DFT results

Task: estimate the r²SCAN result for HfZrCdC in #38 (1 + 1 superlattice).
Answer: mean Hf–neighbor distance (2 nearest neighbors) 2.262 Å